At the DFT (PBEsol) level, the (101) surface plane of tantalum disilicide in I4/mmm, No. 139 shows a surface energy σ of 2.37 J/m^2.
At the r2SCAN meta-GGA level, LiLaMg2 in F-43m, No. 216 shows an E_hull (compound itself excluded from the hull) of 20 meV per atom and a total DOS at the Fermi energy of 0.33 per eV per atom.
According to r2SCAN meta-GGA, FeCoAl in P3m1, No. 156 has a theoretical E_gap of 0.00 eV.
According to r²SCAN+rVV10, KSmO2 in P6_3/mmc, No. 194 has a volume per atom of 16.9 Å³/atom.
At the Boltzmann equation in PBEsol level, Sr3Hg3Sb4 in I-43d, No. 220 (temperature: 300) shows an isotropic average of κ_ph at T = 300 K from the Peierls-Boltzmann equation at the PBEsol level of 0.69 W/(m K), a lattice thermal conductivity along the least conductive direction at 300 K (BTE, PBEsol) of 0.69 W/(m K), a ratio of highest to lowest directional lattice thermal conductivity at 300 K from the Boltzmann transport equation with PBEsol of 1.00, an average phonon linewidth-to-frequency ratio at 300 K from the Boltzmann transport equation with PBEsol of 3.39 % and a coherence fraction κ_C/κ_L at 300 K (PBEsol, BTE) of 17.18 %.
At the r²SCAN+DMFT at 600 K with a fixed double counting level, LaFeC2 in Amm2, No. 38 (double counting: fixed, bands: r2scan, kelvin: 600) (remark: with mostly assumed scattering) shows a paramagnetic PF (DMFT, 600 K) of 0.0 μW/(cm K²) and a paramagnetic DMFT electronic thermal conductivity at 600 K of 11.1 W/(m K).
According to HSE06 hybrid DFT, Ag2CrIO6 in R3, No. 146 has a theoretical minimum direct band gap of 2.04 eV.
At the derived from displacements and Berry phases for the dielectric response (r²SCAN+U) level, Cu3Nb2O8 in P-1, No. 2 shows a lowest polar phonon frequency of 106 cm^-1.